Relaxed structures from a DFT study of these cases:
- a Ga vacancy with added 2 H near the interface of amorphous Al2O3 on amorphous InGaZnO4
- a Ga vacancy near the interface of amorphous Al2O3 on amorphous InGaZnO4

They can include metastable forms and reference structures, such as a clean host or a free molecule. Learned potentials proposed many of the starting structures, and made any amorphous part.

A periodic cell (Al52Ga19H2In20O158Zn20, charge +1), relaxed in r2SCAN:
271
Lattice="11 0 0 0 11 0 0 0 25.6374" pbc="T T T"
O 7.584 9.477 0.224
Ga 8.3 3.746 0.307
O 0.289 9.912 0.256
In 2.577 3.938 0.492
Zn 6.945 0.243 0.694
Zn 3.557 0.521 0.674
O 5.713 7.18 0.683
Ga 5.692 5.289 1.096
O 8.961 5.326 1.095
In 3.573 7.496 1.102
O 1.386 7.707 1.145
In 9.413 9.081 1.074
O 5.858 3.216 1.19
In 10.943 6.139 1.169
O 3.839 5.37 1.325
O 3.08 2.191 1.633
O 9.076 2.679 1.63
Zn 10.985 2.888 1.647
O 3.342 9.789 1.588
O 0.396 0.967 1.752
Zn 1.464 9.619 1.875
O 0.91 4.477 2.196
O 5.821 0.282 2.356
O 8.784 10.594 2.482
Ga 5.793 2.109 2.597
O 9.622 7.529 2.564
O 6.371 5.535 2.903
Zn 8.422 5.803 2.952
Ga 10.363 0.29 3.102
O 4.25 7.673 3.129
Ga 2.817 2.008 3.426
Zn 8.821 2.859 3.528
O 0.384 9.713 3.528
In 4.258 9.857 3.492
O 1.031 6.727 3.765
O 7.133 2.071 3.881
O 4.568 2.667 3.904
Zn 4.949 4.672 3.992
Ga 1.314 4.876 3.985
Ga 10.694 7.976 4.021
O 2.871 0.329 4.105
In 7.351 10.894 4.159
O 9.288 4.548 4.267
In 5.981 7.299 4.348
O 1.618 2.993 4.369
Zn 2.846 7.128 4.362
O 10.077 1.453 4.503
O 6.007 9.358 4.45
O 3.173 5.18 4.588
O 7.86 6.887 5.095
Zn 1.602 10.203 5.067
O 2.959 8.848 5.206
Ga 5.643 2.365 5.538
O 8.723 10.027 5.511
O 6.101 4.194 5.593
Zn 0.077 2.918 5.652
O 10.581 8.092 5.828
O 0.791 4.866 5.903
O 6.466 0.807 5.967
In 8.241 4.973 5.989
O 4.986 6.83 6.188
In 2.733 3.976 6.363
In 9.713 0.525 6.502
O 4.064 2.257 6.611
In 8.584 8.232 6.687
O 0.761 10.717 6.743
Zn 0.238 6.492 6.755
O 9.643 2.624 7.025
In 3.817 8.293 7.054
Zn 2.671 0.862 7.249
O 1.42 2.467 7.179
Zn 5.579 5.365 7.378
O 9.36 6.253 7.429
O 4.032 10.353 7.543
O 1.681 7.636 7.646
In 6.211 10.78 7.743
O 7.36 4.426 7.827
O 6.938 8.777 7.921
Ga 0.722 9.24 7.88
O 3.927 4.475 7.999
O 8.338 0.398 8.133
In 8.017 2.525 8.525
Ga 4.327 2.701 8.567
O 9.999 9.003 8.587
O 5.998 1.869 8.66
In 0.167 3.011 8.776
Zn 8.479 5.488 9.053
O 3.232 1.209 9.21
O 4.052 8.252 9.19
O 5.843 6.112 9.25
O 1.771 9.727 9.38
O 10.841 1.109 9.566
Zn 2.182 7.592 9.639
Ga 3.736 10.134 9.574
O 9.38 3.782 9.665
In 6.179 8.132 9.825
O 5.636 10.37 9.912
O 1.601 3.894 9.991
In 9.257 10.882 9.958
Ga 9.914 7.887 10.124
Zn 1.538 0.496 10.15
O 0.423 6.908 10.347
O 8.281 7.009 10.261
O 4.491 3.438 10.383
Ga 4.727 5.293 10.422
Zn 6.031 1.297 10.556
O 7.997 1.481 10.588
O 3.057 6.234 10.824
Ga 2.833 3.026 11.148
O 9.722 9.36 11.281
In 1.021 5.26 11.53
O 3.347 9.841 11.589
O 2.081 1.474 11.673
In 9.165 2.76 11.735
H 3.26 6.697 11.678
O 5.598 5.728 12.012
Zn 7.584 6.264 12.018
O 5.953 8.429 12
O 5.218 1.208 12.252
O 10.924 3.612 12.299
Zn 5.139 10.257 12.286
O 8.228 4.524 12.42
O 2.838 4.257 12.546
H 4.36 7.745 12.716
O 10.105 1.022 12.777
Ga 0.918 1.283 13.041
Ga 9.871 8.969 13.086
Ga 2.413 9.255 13.102
O 3.526 7.52 13.191
O 8.41 7.727 13.249
Zn 4.44 4.876 13.345
O 0.67 8.327 13.28
O 0.495 5.652 13.544
Ga 5.973 1.997 13.666
Ga 6.773 8.446 13.719
O 7.824 2.177 13.764
O 1.565 10.777 13.858
O 5.924 3.821 13.98
O 6.354 10.213 14.036
Al 0.083 4.027 14.099
Al 7.803 4.049 14.065
O 1.036 2.542 14.318
Al 0.691 7.045 14.517
O 9.566 9.919 14.613
In 9.342 1.039 14.798
O 9.461 3.811 14.862
O 3.205 9.264 14.94
O 7.512 5.592 15.009
O 4.207 5.732 15.207
Al 3.762 7.562 15.198
O 5.802 7.638 15.195
O 5.375 1.459 15.368
O 2.095 6.802 15.487
O 10.312 7.258 15.573
Al 2.033 10.447 15.571
Al 6.242 10.932 15.644
O 3.137 3.439 15.793
Al 5.879 5.739 15.798
O 0.731 4.317 15.992
Al 2.514 5.097 15.99
Al 8.745 6.494 15.968
Al 1.476 2.553 16.058
Al 9.917 8.976 16.096
O 7.874 0.321 16.225
O 2.301 1.013 16.266
O 0.575 9.665 16.323
Al 4.65 2.78 16.385
O 8.269 8.218 16.353
O 10.58 1.898 16.457
Al 9.824 3.577 16.668
O 5.788 4.133 16.721
O 5.597 9.753 16.77
Al 6.595 8.23 16.913
O 8.101 2.838 17.24
O 8.969 5.178 17.17
O 3.978 7.687 17.224
O 6.655 6.403 17.366
Al 7.308 4.373 17.6
O 2.811 10.182 17.65
Al 7.931 1.176 17.773
O 2.531 5.275 17.768
Al 4.26 9.314 17.826
O 4.344 1.972 17.907
O 1.592 2.614 18.016
Al 1.068 9.611 18.033
Al 2.691 1.072 18.106
Al 2.792 6.909 18.312
O 10.368 3.54 18.47
O 1.419 7.971 18.53
O 10.223 9.119 18.472
O 6.519 0.551 18.636
Al 10.937 1.807 18.609
Al 1.206 4.337 18.604
O 9.369 0.832 18.735
O 6.795 8.522 18.697
O 0.932 0.225 18.792
O 0.158 5.771 18.882
Al 7.24 6.805 19.139
Al 9.491 5.069 19.203
Al 10.736 7.467 19.237
O 7.508 4.77 19.316
O 8.986 6.862 19.325
Al 5.157 1.541 19.454
O 4.591 9.353 19.618
Al 9.513 10.307 19.619
Al 6.42 9.985 19.781
O 3.379 0.913 19.856
O 3.502 6.749 19.922
O 1.918 4.259 20.311
O 5.989 6.41 20.349
O 0.49 1.93 20.414
O 6.023 2.825 20.446
O 8.034 10.191 20.498
Al 1.015 0.211 20.691
Al 4.878 7.781 20.744
Al 6.185 4.643 20.786
O 2.12 9.777 20.837
O 5.598 0.372 20.865
O 9.798 4.719 20.932
Al 3.804 10.511 20.927
Al 2.984 5.489 21.039
O 0.153 7.499 20.973
O 10.495 10.351 21.042
O 6.229 8.803 21.45
Al 1.329 3.017 21.455
O 4.404 4.59 21.631
Al 6.617 1.675 21.819
Al 0.074 5.794 21.807
Al 1.707 8.201 21.773
O 3.64 8.222 22.014
O 1.841 6.292 22.127
Al 7.621 9.634 22.128
O 8.289 2.346 22.245
O 7.214 4.865 22.302
Al 8.894 4.197 22.384
O 1.022 0.483 22.507
O 2.717 2.466 22.483
O 0.465 3.986 22.627
O 3.895 10.943 22.748
Al 10.637 10.25 22.849
Al 4.164 3.384 22.916
O 7.005 0.111 23.006
O 9.088 9.084 22.975
O 5.633 2.416 23.127
O 9.806 5.963 23.074
Al 2.489 0.862 23.296
O 0.794 8.868 23.271
O 5.043 6.428 23.627
Al 6.599 5.753 23.721
Al 4.157 7.895 23.651
Al 5.369 10.822 23.746
Al 9.288 7.474 23.767
Al 8.721 1.72 23.868
O 10.023 0.532 24.173
O 9.331 3.55 24.199
O 7.594 7.164 24.206
Al 0.119 3.929 24.326
O 5.37 9.116 24.258
O 4.068 3.473 24.686
O 2.835 8.029 24.777
O 2.157 0.533 24.956
Al 5.725 2.645 25.027
Al 1.055 8.399 25.022
O 6.699 4.597 25.105
O 5.211 0.809 25.23
O 7.523 1.955 25.183
O 1.001 5.147 25.219
O 10.275 7.67 25.235
Al 6.564 8.213 25.218
O 0.59 2.574 25.353
Al 0.455 0.739 25.51

A periodic cell (Al52Ga19H2In20O158Zn20, charge +1), relaxed in r2SCAN:
271
Lattice="11 0 0 0 11 0 0 0 25.6374" pbc="T T T"
O 7.585 9.476 0.222
Ga 8.298 3.747 0.314
O 0.288 9.911 0.252
In 2.576 3.936 0.494
Zn 6.948 0.245 0.685
Zn 3.557 0.519 0.668
O 5.711 7.18 0.682
Ga 5.692 5.289 1.096
O 8.961 5.321 1.11
In 3.571 7.494 1.097
O 1.385 7.708 1.142
In 9.415 9.079 1.069
O 5.858 3.212 1.19
In 10.943 6.136 1.174
O 3.838 5.369 1.322
O 3.083 2.186 1.631
O 9.075 2.668 1.625
Zn 10.982 2.882 1.646
O 3.347 9.786 1.578
O 0.402 0.963 1.752
Zn 1.469 9.624 1.867
O 0.914 4.465 2.195
O 5.824 0.274 2.349
O 8.794 10.592 2.477
Ga 5.796 2.101 2.592
O 9.633 7.529 2.558
O 6.37 5.532 2.899
Zn 8.426 5.805 2.972
Ga 10.37 0.285 3.104
O 4.254 7.675 3.124
Ga 2.821 1.994 3.421
Zn 8.824 2.854 3.523
O 0.399 9.712 3.525
In 4.269 9.855 3.479
O 1.044 6.715 3.745
O 7.138 2.06 3.873
O 4.571 2.654 3.904
Zn 4.958 4.662 3.988
Ga 1.326 4.867 3.981
Ga 10.717 7.972 4.004
O 2.878 0.316 4.101
In 7.362 10.887 4.149
O 9.299 4.532 4.278
In 5.978 7.293 4.348
O 1.634 2.985 4.374
Zn 2.853 7.119 4.35
O 6.015 9.353 4.445
O 10.088 1.45 4.504
O 3.184 5.173 4.581
O 7.871 6.866 5.056
Zn 1.608 10.198 5.074
O 2.958 8.836 5.207
Ga 5.653 2.358 5.531
O 8.752 10.029 5.487
Zn 0.073 2.921 5.644
O 6.11 4.183 5.583
O 10.608 8.077 5.808
O 0.804 4.858 5.899
O 6.476 0.799 5.958
In 8.233 4.958 5.99
O 4.997 6.827 6.196
In 2.743 3.942 6.342
In 9.73 0.518 6.505
O 4.087 2.229 6.625
In 8.614 8.22 6.63
Zn 0.249 6.483 6.753
O 0.779 10.703 6.759
O 9.652 2.617 7.032
In 3.801 8.277 7.047
O 1.427 2.444 7.169
Zn 2.688 0.86 7.283
Zn 5.578 5.355 7.391
O 9.363 6.253 7.415
O 4.029 10.326 7.585
O 1.687 7.632 7.671
In 6.214 10.78 7.728
O 7.357 4.419 7.833
O 6.947 8.771 7.82
Ga 0.747 9.244 7.919
O 3.927 4.46 7.966
O 8.345 0.393 8.128
In 8.015 2.52 8.532
Ga 4.362 2.717 8.587
O 10.009 9.015 8.585
O 6.007 1.834 8.689
In 0.174 3.002 8.767
Zn 8.512 5.475 9.044
O 3.262 1.217 9.237
O 4.046 8.21 9.198
O 5.82 6.1 9.265
O 1.791 9.717 9.416
O 10.872 1.093 9.556
Ga 3.752 10.098 9.622
O 9.385 3.772 9.663
Zn 2.22 7.508 9.657
In 6.239 8.109 9.693
O 5.682 10.286 9.89
In 9.28 10.885 9.947
O 1.597 3.867 9.987
Ga 9.913 7.897 10.111
Zn 1.565 0.498 10.167
O 8.263 7.03 10.233
O 0.412 6.906 10.325
O 4.514 3.489 10.379
Ga 4.638 5.376 10.462
Zn 6.071 1.208 10.573
O 8.024 1.47 10.597
O 3.004 6.225 10.848
Ga 2.861 3.016 11.103
O 9.697 9.358 11.279
In 1.101 5.291 11.531
O 3.357 9.848 11.601
O 2.105 1.485 11.687
In 9.183 2.775 11.734
O 5.561 5.88 12.032
Zn 7.597 6.25 11.998
O 5.963 8.398 12.044
H 5.4 7.577 12.12
O 5.244 1.2 12.262
O 10.917 3.688 12.294
O 8.194 4.512 12.409
O 2.884 4.26 12.511
H 3.34 7.004 12.49
Zn 5.034 10.271 12.456
O 10.131 1.054 12.782
Ga 0.944 1.298 13.055
Ga 9.854 8.974 13.085
Ga 2.379 9.248 13.101
O 8.393 7.731 13.238
Zn 4.474 4.875 13.336
O 3.345 7.57 13.287
O 0.623 8.344 13.298
O 0.608 5.661 13.577
Ga 5.986 2.011 13.676
O 7.838 2.183 13.776
Ga 6.815 8.441 13.84
O 1.572 10.782 13.866
O 5.929 3.821 13.996
Al 0.093 4.058 14.095
Al 7.798 4.059 14.068
O 6.33 10.197 14.058
O 1.056 2.581 14.309
Al 0.712 7.067 14.544
O 9.526 9.926 14.607
In 9.346 1.048 14.8
O 9.467 3.86 14.855
O 7.494 5.603 15.013
O 3.223 9.283 14.963
O 4.18 5.745 15.198
Al 3.718 7.564 15.209
O 5.784 7.634 15.221
O 5.365 1.459 15.369
O 2.059 6.829 15.606
O 10.292 7.265 15.562
Al 2.037 10.448 15.584
Al 6.232 10.941 15.67
O 3.126 3.448 15.804
Al 5.855 5.738 15.807
O 0.717 4.319 16.026
Al 2.497 5.103 16.015
Al 8.735 6.492 15.971
Al 1.464 2.559 16.059
Al 9.898 8.982 16.088
O 7.869 0.325 16.229
O 2.291 1.022 16.266
O 8.239 8.223 16.328
O 0.558 9.67 16.316
O 10.572 1.908 16.437
Al 4.638 2.785 16.387
Al 9.831 3.594 16.662
O 5.771 4.139 16.733
O 5.592 9.756 16.788
Al 6.575 8.223 16.94
O 8.094 2.847 17.23
O 8.963 5.185 17.176
O 3.988 7.686 17.244
O 6.65 6.399 17.377
Al 7.3 4.379 17.602
O 2.794 10.184 17.644
Al 7.928 1.187 17.773
O 2.542 5.263 17.794
Al 4.244 9.318 17.83
O 4.336 1.968 17.906
O 1.58 2.61 18.024
Al 1.05 9.612 18.029
Al 2.681 1.075 18.108
Al 2.782 6.91 18.312
O 10.358 3.539 18.473
O 1.411 7.977 18.534
O 10.209 9.118 18.467
O 6.517 0.559 18.636
Al 10.931 1.811 18.624
Al 1.2 4.336 18.608
O 9.365 0.837 18.735
O 6.8 8.52 18.711
O 0.92 0.223 18.795
O 0.153 5.771 18.877
Al 9.487 5.068 19.206
Al 7.238 6.8 19.152
Al 10.732 7.466 19.239
O 7.503 4.77 19.321
O 8.982 6.861 19.332
Al 5.151 1.542 19.455
O 4.586 9.358 19.618
Al 9.507 10.311 19.618
Al 6.415 9.989 19.784
O 3.371 0.912 19.856
O 3.491 6.755 19.926
O 1.907 4.26 20.318
O 0.483 1.928 20.421
O 6.018 2.825 20.447
O 5.981 6.409 20.355
O 8.029 10.2 20.5
Al 1.011 0.208 20.693
Al 4.872 7.782 20.744
Al 6.178 4.642 20.79
O 2.117 9.776 20.839
O 5.591 0.374 20.865
O 9.797 4.718 20.933
Al 3.799 10.511 20.928
Al 2.978 5.489 21.04
O 0.151 7.496 20.974
O 10.491 10.347 21.041
O 6.225 8.805 21.449
Al 1.323 3.016 21.461
O 4.398 4.588 21.631
Al 6.615 1.675 21.819
Al 0.072 5.793 21.809
Al 1.705 8.199 21.773
O 3.637 8.225 22.016
O 1.839 6.291 22.133
Al 7.617 9.634 22.128
O 8.287 2.347 22.246
O 7.211 4.865 22.303
Al 8.893 4.199 22.386
O 1.017 0.48 22.508
O 2.713 2.465 22.485
O 0.459 3.986 22.632
O 3.891 10.943 22.748
Al 10.633 10.248 22.849
Al 4.159 3.383 22.917
O 7 0.111 23.005
O 9.084 9.083 22.975
O 5.631 2.418 23.126
O 9.801 5.962 23.074
Al 2.485 0.86 23.296
O 0.789 8.867 23.27
O 5.04 6.426 23.626
Al 6.597 5.753 23.722
Al 4.156 7.894 23.65
Al 5.365 10.82 23.744
Al 9.285 7.473 23.766
Al 8.72 1.724 23.869
O 10.019 0.532 24.173
O 9.328 3.551 24.203
O 7.592 7.164 24.206
Al 0.115 3.929 24.331
O 5.368 9.115 24.257
O 4.066 3.472 24.687
O 2.832 8.027 24.773
O 2.155 0.531 24.955
Al 5.723 2.645 25.026
Al 1.052 8.395 25.019
O 6.698 4.598 25.108
O 5.21 0.808 25.227
O 7.52 1.954 25.182
O 0.998 5.146 25.223
O 10.273 7.666 25.233
Al 6.563 8.214 25.218
O 0.588 2.572 25.353
Al 0.453 0.737 25.509

A periodic cell (Al52Ga19H2In20O158Zn20, charge +1), relaxed in r2SCAN:
271
Lattice="11 0 0 0 11 0 0 0 25.6374" pbc="T T T"
O 7.585 9.482 0.223
Ga 8.305 3.746 0.309
O 0.288 9.916 0.251
In 2.581 3.946 0.492
Zn 6.95 0.248 0.698
Zn 3.559 0.53 0.683
O 5.72 7.183 0.675
Ga 5.698 5.295 1.088
O 8.974 5.324 1.09
In 3.587 7.511 1.088
O 1.397 7.715 1.138
In 9.415 9.088 1.063
O 5.857 3.223 1.185
In 10.951 6.146 1.165
O 3.844 5.382 1.32
O 3.083 2.197 1.641
O 9.078 2.668 1.624
Zn 10.983 2.892 1.64
O 3.34 9.805 1.602
O 0.403 0.971 1.749
Zn 1.462 9.629 1.864
O 0.92 4.474 2.179
O 5.817 0.282 2.361
O 9.614 7.538 2.55
O 8.779 10.601 2.477
Ga 5.785 2.114 2.585
O 6.388 5.55 2.889
Zn 8.434 5.803 2.941
Ga 10.356 0.307 3.091
O 4.284 7.695 3.109
Ga 2.821 2.019 3.433
Zn 8.821 2.877 3.518
O 0.374 9.723 3.509
In 4.258 9.878 3.501
O 1.02 6.731 3.715
O 7.135 2.085 3.855
O 4.574 2.685 3.895
Zn 4.969 4.691 3.983
Ga 1.319 4.888 3.961
Ga 10.689 7.982 3.998
O 2.877 0.353 4.153
In 7.357 10.909 4.15
O 9.307 4.555 4.272
Zn 2.841 7.133 4.277
In 6.009 7.319 4.328
O 1.622 3.014 4.367
O 10.081 1.466 4.496
O 3.184 5.203 4.549
O 6.002 9.382 4.484
Zn 1.576 10.186 5.047
O 7.888 6.912 5.077
O 2.933 8.832 5.157
Ga 5.675 2.401 5.515
O 8.724 10.052 5.524
Zn 0.057 2.975 5.632
O 6.132 4.219 5.572
O 10.611 8.124 5.802
O 0.806 4.912 5.879
O 6.523 0.859 5.955
In 8.237 4.995 5.983
O 5.033 6.835 6.176
In 2.743 4.016 6.327
In 9.733 0.553 6.497
O 4.085 2.301 6.576
Zn 0.256 6.531 6.736
In 8.617 8.246 6.673
O 0.79 10.744 6.74
O 9.644 2.652 7.013
In 3.834 8.288 6.975
Zn 2.669 0.933 7.1
O 1.415 2.518 7.146
O 4.079 10.382 7.348
Zn 5.596 5.399 7.421
O 9.387 6.282 7.411
O 1.708 7.675 7.644
In 6.29 10.807 7.699
O 7.372 4.473 7.836
O 6.98 8.805 7.924
Ga 0.772 9.291 7.917
O 3.921 4.514 7.961
O 8.374 0.423 8.143
In 8.031 2.56 8.52
Ga 4.347 2.756 8.535
O 6.016 1.907 8.627
O 10.052 9.04 8.6
In 0.189 3.045 8.764
Zn 8.535 5.506 9.045
O 3.241 1.228 9.106
O 4.055 8.324 9.136
Ga 3.762 10.272 9.243
O 5.805 6.141 9.296
O 1.865 9.812 9.365
O 10.84 1.146 9.569
Zn 2.271 7.47 9.578
O 9.404 3.794 9.652
In 6.197 8.152 9.8
O 5.566 10.445 9.83
O 1.631 3.849 10.012
In 9.274 10.899 9.98
Zn 1.549 0.57 10.111
Ga 9.951 7.894 10.114
O 0.466 6.914 10.31
O 8.319 7.012 10.251
O 4.511 3.462 10.359
Zn 6.027 1.353 10.53
Ga 4.657 5.366 10.49
O 8.003 1.498 10.594
O 3.058 6.277 10.855
Ga 2.877 2.997 11.148
O 9.732 9.354 11.287
In 1.168 5.315 11.546
H 3.672 8.8 11.486
O 2.173 1.41 11.69
In 9.218 2.777 11.713
O 3.345 9.673 11.763
O 6.016 8.549 11.899
Zn 7.599 6.238 11.992
O 5.61 5.765 12.066
O 5.228 1.227 12.244
O 10.956 3.685 12.273
Zn 5.226 10.309 12.301
O 8.222 4.494 12.414
O 2.905 4.233 12.538
H 3.45 6.982 12.564
O 10.157 1.057 12.768
Ga 0.975 1.258 13.057
Ga 9.799 8.915 13.087
O 8.346 7.694 13.249
Ga 2.316 9.173 13.298
Zn 4.484 4.838 13.372
O 3.319 7.505 13.376
O 0.586 8.298 13.359
O 0.632 5.626 13.591
Ga 5.992 1.975 13.69
Ga 6.677 8.391 13.679
O 7.838 2.153 13.779
O 1.575 10.767 13.936
O 5.944 3.791 14.01
Al 0.112 4.02 14.082
Al 7.819 4.032 14.069
O 6.328 10.171 14.061
O 1.079 2.549 14.307
Al 0.701 7.006 14.592
O 9.534 9.916 14.585
In 9.354 1.031 14.794
O 9.486 3.814 14.846
O 7.504 5.562 15.027
O 3.166 9.222 15.058
O 4.181 5.697 15.235
O 5.773 7.605 15.202
Al 3.728 7.513 15.265
O 5.373 1.433 15.382
O 10.273 7.232 15.577
O 2.052 6.784 15.654
Al 2.022 10.428 15.677
Al 6.242 10.904 15.662
O 3.129 3.413 15.822
Al 5.867 5.708 15.81
O 0.72 4.286 16.036
Al 2.501 5.062 16.043
Al 8.709 6.481 16.002
Al 1.462 2.533 16.069
Al 9.882 8.963 16.05
O 7.878 0.292 16.231
O 2.3 1.01 16.304
O 10.584 1.882 16.44
Al 4.643 2.753 16.406
O 8.251 8.218 16.366
O 0.516 9.662 16.366
Al 9.847 3.571 16.661
O 5.778 4.11 16.747
O 5.577 9.737 16.787
Al 6.574 8.215 16.922
O 8.107 2.813 17.224
O 8.968 5.154 17.182
O 3.996 7.653 17.265
O 6.668 6.388 17.363
Al 7.312 4.337 17.605
O 2.772 10.152 17.658
Al 7.933 1.155 17.774
O 2.545 5.229 17.82
Al 4.235 9.296 17.837
O 4.335 1.945 17.927
O 1.577 2.594 18.047
Al 2.675 1.062 18.14
Al 1.021 9.585 18.081
Al 2.778 6.881 18.325
O 10.356 3.518 18.482
O 6.52 0.537 18.643
Al 10.929 1.795 18.642
Al 1.199 4.313 18.632
O 1.409 7.944 18.552
O 10.226 9.101 18.562
O 9.365 0.819 18.749
O 6.788 8.503 18.708
O 0.922 0.214 18.82
O 0.152 5.747 18.904
Al 7.235 6.787 19.142
Al 9.484 5.043 19.215
O 7.502 4.742 19.32
O 8.978 6.834 19.337
Al 10.726 7.444 19.266
Al 5.154 1.518 19.468
O 4.581 9.342 19.624
Al 9.504 10.306 19.655
Al 6.413 9.969 19.787
O 3.369 0.891 19.878
O 3.493 6.739 19.938
O 1.912 4.245 20.337
O 5.982 6.39 20.346
O 0.479 1.922 20.442
O 6.017 2.805 20.456
O 8.02 10.186 20.516
Al 1.007 0.203 20.717
Al 4.875 7.764 20.744
Al 6.181 4.625 20.786
O 2.102 9.762 20.848
O 5.593 0.352 20.876
O 9.793 4.701 20.946
Al 3.793 10.482 20.944
O 0.143 7.476 21
Al 2.982 5.477 21.052
O 10.479 10.366 21.079
Al 1.329 3.003 21.477
O 6.226 8.781 21.457
O 4.404 4.577 21.637
Al 6.616 1.658 21.824
Al 0.076 5.772 21.823
Al 1.7 8.188 21.783
O 3.64 8.233 22.013
O 1.846 6.286 22.143
Al 7.612 9.619 22.141
O 8.284 2.336 22.251
O 7.208 4.856 22.304
Al 8.884 4.183 22.391
O 1.024 0.476 22.531
O 2.72 2.456 22.497
O 0.472 3.985 22.64
O 3.892 10.933 22.761
Al 4.166 3.374 22.921
Al 10.631 10.247 22.872
O 7.005 0.103 23.016
O 9.083 9.077 22.99
O 5.631 2.4 23.133
O 9.806 5.947 23.09
Al 2.493 0.856 23.311
O 0.79 8.862 23.278
O 5.042 6.431 23.619
Al 4.164 7.902 23.645
Al 6.598 5.754 23.717
Al 9.292 7.465 23.77
Al 5.369 10.825 23.754
Al 8.716 1.715 23.874
O 10.019 0.531 24.187
O 9.33 3.541 24.202
O 7.596 7.162 24.203
Al 0.115 3.936 24.334
O 5.376 9.118 24.259
O 4.073 3.475 24.689
O 2.843 8.043 24.773
O 2.16 0.534 24.97
Al 5.726 2.645 25.028
Al 1.06 8.399 25.021
O 6.704 4.6 25.103
O 5.211 0.809 25.24
O 7.519 1.953 25.188
O 1.006 5.154 25.216
O 10.279 7.669 25.237
Al 6.572 8.216 25.213
O 0.595 2.579 25.352
Al 0.456 0.745 25.511
